DFT results

At the DFT-r2SCAN level, SrGe3 [I4/mmm] shows a density ρ of 5.57 g/cm³, an energy above the convex hull of competing phases of 144 meV atom⁻¹, an E_coh of 3.64 eV atom⁻¹ and a D(E_F) of 0.38 per eV per atom.
At the DFT-r2SCAN level, Hf3Al4C6 [R-3m] shows a density ρ of 7.68 g/cm³, an energy above the convex hull of competing phases of 20 meV atom⁻¹, an E_coh of 6.70 eV atom⁻¹ and a D(E_F) of 0.14 per eV per atom.
At the DFT-r2SCAN level, Cs3Mg2F7 [I4/mmm] shows a formation energy from the elements of -3.39 eV atom⁻¹.
According to r²SCAN+rVV10, CaIn2As2 [P63/mmc] has a net magnetization of 0.00 Bohr magnetons per atom.